First-principles data

| Formula | Symmetry | Functional | Bulk modulus K [GPa] |
|---|---|---|---|
| Ba2Nb4O7 | I4/mmm | r2SCAN | 163 |
| Ca2Sm3Pt3 | P63/mcm | r2SCAN | 68 |
| Sr2MgCrO6 | Fm-3m | r2SCAN+U | 148 |
| TiFe3Si2 | P-3m1 | r2SCAN | 257 |
| CaMg3Si4O12 | P2/c | r2SCAN | 108 |
| MgBe3Po2Te2 | Pmm2 | r2SCAN+rVV10 | 50 |
| vysotskite (PdS) | P42/m | r2SCAN | 124 |
| Li5Ni2Co3O10 | P-1 | r2SCAN | 151 |
| SrNi2Pt3 | P6/mmm | r2SCAN | 154 |
| Ru3Ir | R-3m | r2SCAN | 352 |
| FeWN2 | P63mc | r2SCAN | 282 |
| Ti3CN | P3m1 | r2SCAN | 187 |